First-principles data

Within PBEsol, Cd6Se3TeS2 (space group P31m) (remark: doubtful) is found to have an average high-frequency dielectric constant of 7.490 and a static refractive index n(0) averaged over directions of 2.737.
Within AM05, monoclinic CaMg3H4N4 (space group P2, monoclinic) is found to have an average high-frequency dielectric constant of 4.084 and a static refractive index n(0) averaged over directions of 2.021.
rhombohedral CuNbO3 (space group R-3, rhombohedral) was studied in PBEsol (remark: doubtful), where its average high-frequency dielectric constant equals 10.83 and its static refractive index n(0) averaged over directions equals 3.291.
orthorhombic KTe (space group Pbam, orthorhombic) (-0.8% biaxial strain in the (001) plane) was studied in PBEsol (remark: doubtful), where its average high-frequency dielectric constant equals 8.516 and its static refractive index n(0) averaged over directions equals 2.918.
Within PBEsol, trigonal ScIn3Ga2N6 (space group P3m1, trigonal) (remark: doubtful) is found to have an average high-frequency dielectric constant of 7.519 and a static refractive index n(0) averaged over directions of 2.742.
Within r²SCAN+D3(BJ)-ATM, tetragonal CuMgZnAlS4 (space group I-4, tetragonal) is found to have an average high-frequency dielectric constant of 5.211, a static refractive index n(0) averaged over directions of 2.283 and a birefringence Δn (ne − no) of -0.027.
Within AK13, trigonal BaInAs (space group P3m1, trigonal) (remark: doubtful) is found to have an average high-frequency dielectric constant of 11.55 and a static refractive index n(0) averaged over directions of 3.399.
Rb2PdF2I2 (space group Pmm2) was studied in HLE16 (remark: doubtful), where its average high-frequency dielectric constant equals 2.926 and its static refractive index n(0) averaged over directions equals 1.710.
Within PBEsol, monoclinic MgCdZn2Te2S2 (space group Cm, monoclinic) (remark: doubtful) is found to have an average high-frequency dielectric constant of 7.043 and a static refractive index n(0) averaged over directions of 2.654.
orthorhombic CsRb2LiF4 (space group Imm2, orthorhombic) was studied in SG4, where its average high-frequency dielectric constant equals 2.205 and its static refractive index n(0) averaged over directions equals 1.485.
Within PBEsol, orthorhombic Al3InO4 (space group Amm2, orthorhombic) is found to have an average high-frequency dielectric constant of 4.615 and a static refractive index n(0) averaged over directions of 2.148.
Li2CaCl2Br2 (space group Cmmm) was studied in LDA, where its average high-frequency dielectric constant equals 3.156 and its static refractive index n(0) averaged over directions equals 1.777.
Within r²SCAN, trigonal Na2Be2SbAs (space group P-3m1, trigonal) (2 + 2 superlattice) is found to have an average high-frequency dielectric constant of 7.896 and a static refractive index n(0) averaged over directions of 2.810.
Within r²SCAN, Lu2S2O6ClF (space group Pm) is found to have an average high-frequency dielectric constant of 2.727 and a static refractive index n(0) averaged over directions of 1.651.
TlHBr (space group Immm) was studied in PBEsol, where its average high-frequency dielectric constant equals 3.920 and its static refractive index n(0) averaged over directions equals 1.980.
tetragonal BaSrW2O8 (space group I-4m2, tetragonal) was studied in PBEsol, where its average high-frequency dielectric constant equals 3.116, its static refractive index n(0) averaged over directions equals 1.765 and its birefringence Δn (ne − no) equals 0.103.
wurtzite-derived Zn2PN3 (+2% biaxial strain in the (010) plane) was studied in r²SCAN+D4, where its average high-frequency dielectric constant equals 5.083 and its static refractive index n(0) averaged over directions equals 2.255.
rhombohedral CdCN2 (space group R-3m, rhombohedral) was studied in AK13, where its average high-frequency dielectric constant equals 3.887, its static refractive index n(0) averaged over directions equals 1.972 and its birefringence Δn (ne − no) equals 0.673.
BaSiCl5F (space group I4mm) was studied in PBEsol, where its average high-frequency dielectric constant equals 2.565, its static refractive index n(0) averaged over directions equals 1.601 and its birefringence Δn (ne − no) equals -0.085.
Within PBEsol, trigonal SnC (space group P3m1, trigonal) (+0.8% biaxial strain in the (0001) plane) (remark: doubtful) is found to have an average high-frequency dielectric constant of 10.30 and a static refractive index n(0) averaged over directions of 3.210.
CsRb2As (space group Fm-3m) was studied in SG4 (remark: doubtful), where its average high-frequency dielectric constant equals 7.915 and its static refractive index n(0) averaged over directions equals 2.813.
cubic double perovskite Sr2AlTaO6 was studied in BLYP, where its average high-frequency dielectric constant equals 4.224, its static refractive index n(0) averaged over directions equals 2.055 and its birefringence Δn (ne − no) equals 0.000.
Within PBEsol, orthorhombic ZrGeO4 (space group Cmmm, orthorhombic) is found to have an average high-frequency dielectric constant of 4.962 and a static refractive index n(0) averaged over directions of 2.228.
trigonal CaZnBiH (space group P3m1, trigonal) was studied in PBEsol (remark: doubtful), where its average high-frequency dielectric constant equals 15.61 and its static refractive index n(0) averaged over directions equals 3.951.